Crystal & Symmetry & Method & Equilibrium volume V_0 from ML force field relaxation only (no DFT relaxation) [Å³ per atom] & Formation energy from a machine-learning potential on its own relaxed structure without DFT relaxation [eV/atom] & Machine-learned force field energy above the hull of competing phases (MLFF-optimised geometry, not optimised by DFT) [meV per atom] \\
\hline
Sc17Ru9Hg9 intermetallic & Cm, no. 8 & a learned potential, on a structure that the potential relaxed and DFT didn't & 18.80 & -0.580 & 48 \\